* S₁₂CO₂ in R-3m: r²SCAN+rVV10 cell volume per atom 24.7 Å³/atom
* Mg₂CsSbTe in P-3m1: HSE06+D3 calculated smallest direct band-gap energy E_g,dir 1.60 eV, calculated E_g^SOC 1.35 eV, D_calc 4.21 g/cm3, E_hull (compound itself excluded from the hull) 56 meV/atom
* Al₄InN₅ in Cmc2₁: a fit to the RPA's screening (on r²SCAN's bands) inverse screening length μ 1.37 Å⁻¹
* Be₂BaAs₂ in I4/mmm, temperature: 300: Boltzmann equation in PET-MAD, on a structure that the potential relaxed and DFT didn't coherence (tunnelling) conductivity normalised to total κ_L at 300 K (BTE, MLIP force constants) 1.54 %, relative contribution of four-phonon processes to the scattering of heat-carrying modes at 300 K, from the Boltzmann transport equation with a machine-learned potential 11.2 %, phonon MFP at 50% of cumulative κ_L at 300 K from the Boltzmann transport equation with an MLIP 19.1 nm, 300 K lattice thermal conductivity (LTC) along a from the Peierls–Boltzmann equation using a machine-learned potential 8.60 W/m·K, lattice thermal conductivity along the b axis at 300 K from the Boltzmann transport equation with a machine-learning potential 8.60 W/m·K, c-axis κ_lat at 300 K from Boltzmann transport with a machine-learned force field 3.65 W/m·K
* In2GaN3 in Cm, (010) surface: r2SCAN meta-GGA IP 5.24 eV
* TaCoSr₂O₆ in Cm: HSE06 hybrid DFT calculated bandgap energy 2.96 eV
* InLiO₂ in R-3m: r2SCAN meta-GGA incompressibility 106 GPa
* NbCu₂CsSe₂S₂ in P-4: r²SCAN+rVV10 ΔH_f -0.91 eV/atom
* Hg₂Sc₃N₂ in R-3m: r2SCAN meta-GGA magnetization M 0.00 μB/atom
* Al₃Ga₅SiO₁₄ in R3: r2SCAN meta-GGA incompressibility 182 GPa
* Na₃AlH₂P₂O₉ in C2/m: r2SCAN meta-GGA D_calc 2.70 g/cm3, E_hull (compound itself excluded from the hull) -13 meV/atom, cohesive energy E_c 4.94 eV/atom
* ReTeSe in P-1: r²SCAN+rVV10 D_calc 9.38 g/cm3, E_hull (compound itself excluded from the hull) 80 meV/atom, cohesive energy E_c 4.65 eV/atom